Calculated properties

A substitutional beryllium impurity at the aluminum site (site 1 of 4) in triclinic Al4BAs4Sb (space group No. 1) (substitution level 1/12) was studied in PBEsol, where its substitution energy equals 0.35 eV.
A substitutional titanium impurity at the vanadium site in monoclinic ZnV2O6 (space group No. 5) (substitution level 1/8) was studied in r²SCAN (remark: doubtful: it includes the strain energy of another functional's geometry), where its substitution energy equals 0.70 eV.
As substituting for Ge (site 5 of 5) in Ge5Si3 (space group P3m1) (1 in 20) was studied in MACE-MPA-0 (machine-learned potential), where its substitution energy equals 0.05 eV.
Sn substituting for Sb (next to 2 Al and 2 Ga) in Ga3AlP2Sb2 (space group Cm) (1 in 8) was studied in PET-OMAD-S (machine-learned potential), where its substitution energy equals 0.85 eV.
A substitutional silicon impurity at the aluminum site in rhombohedral GaAlO3 (space group No. 148) (substitution level 1/8) was studied in PBE, where its substitution energy equals 3.29 eV.
Within PBEsol, a substitutional carbon impurity at the nitrogen site (next to 6 Al) in cubic ordered Al0.75Ga0.25N (space group No. 221) (substitution level 1/16) is found to have a substitution energy of 4.41 eV.
Within PBEsol, a substitutional aluminum impurity at the silicon site (site 1 of 3) in monoclinic ordered Ge1.5Si1.5N4 (space group No. 6) (substitution level 1/6) is found to have a substitution energy of 1.32 eV.
Within MACE-MPA-0 (machine-learned potential), a substitutional tellurium impurity at the arsenic site in tetragonal RbSr3AsSe2 (space group No. 123) (substitution level 1/4) is found to have a substitution energy of -1.55 eV.